Computed values

With r2SCAN, we obtain for ScHf₃Pt₂ intermetallic (space group Pmc2₁) a mean Bader charge (Sc) of 1.55 e, a mean Bader charge (Hf) of 1.48 e and a mean Bader charge (Pt) of -3.00 e.
Calculations on Nb₃V₈In intermetallic (space group P3m1) with r2SCAN yield a mean Bader charge (Nb) of 0.40 e, a mean Bader charge (V) of -0.09 e and a mean Bader charge (In) of -0.51 e.
Calculations on vanadium rhodium germanide (V₁₂RhGe₃) (space group Pmmm) with r2SCAN yield a mean Bader charge (V) of 0.51 e, a mean Bader charge (Rh) of -1.98 e and a mean Bader charge (Ge) of -1.40 e.
With r²SCAN+U, we obtain for MnPdAsO₆ (space group C2/c) a mean Bader charge (Mn) of 1.92 e, a mean Bader charge (Pd) of 1.55 e, a mean Bader charge (As) of 2.86 e and a mean Bader charge (O) of -1.06 e.
Calculations on barium silver germanide (Ba₃Ag₂Ge₄) (space group C2/m) with r2SCAN yield a mean Bader charge (Ba) of 1.28 e, a mean Bader charge (Ag) of -0.50 e and a mean Bader charge (Ge) of -0.71 e.
Calculations on scandium iron boride (ScFe₂₂B₆) (space group Fm3̄m) with r2SCAN yield a mean Bader charge (Sc) of 1.44 e, a mean Bader charge (Fe) of 0.20 e and a mean Bader charge (B) of -0.97 e.
Calculations on C₁₂H₂₆Cl₂N₂O₄Pd (space group P1̄) with r²SCAN+rVV10 yield a mean Bader charge (N) of -1.02 e, a mean Bader charge (H) of 0.07 e, a mean Bader charge (Pd) of 0.74 e, a mean Bader charge (C) of 0.43 e, a mean Bader charge (O) of -1.13 e and a mean Bader charge (Cl) of -0.60 e.
Calculations on zirconium aluminum sulfide (Zr₆Al₂S) (space group P2₁/c) with r2SCAN yield a mean Bader charge (Zr) of 0.84 e, a mean Bader charge (Al) of -1.63 e and a mean Bader charge (S) of -1.77 e.